Q: What does r2SCAN-D4//ωB97X-D3(BJ) give for the gas-phase dissociative electron attachment e⁻ + Se(iPr)2 → Se(iPr)⁻ + iPr (remark: not checked against measurements)?
A: The thermochemical threshold Eth(0 K) is 0.49 eV.

Q: What does r2SCAN-D4//ωB97X-D3(BJ) give for the gas-phase dissociative ionization e⁻ + GeHF → GeF⁺ + H + 2 e⁻ (remark: not checked against measurements)?
A: The thermochemical threshold Eth(0 K) is 10.39 eV.